Crystal & Case & Method & Remark & ΔEB(O 1s, initial state) with respect to the pristine-film O average [eV] & Initial-state O 1s core-level binding energy shift relative to the same atom in the defect-free structure [eV] \\
\hline
amorphous InGaZnO4 of low density (4.75 g/cm³) & O atom (bonded to 2 Ga and 1 Zn; 2.73 Å from the defect) at an O vacancy holding one H (charge -1; as H on metal; the missing O was bonded to 1 In, 2 Ga and 1 Zn; nearest metals Ga at 1.9 Å, Ga at 2.2 Å, In at 2.3 Å, Ga at 2.9 Å and Zn at 3.0 Å) & DFT (r2SCAN) & not checked against measurements; a learned potential made the glass; metals trap two of the electrons, and in HSE06 such forms are almost never as stable as charge +1; without the cell's charged background, about 0.2 eV higher per unit of positive charge; with the core hole its sign may differ & -0.28 & 0.05 \\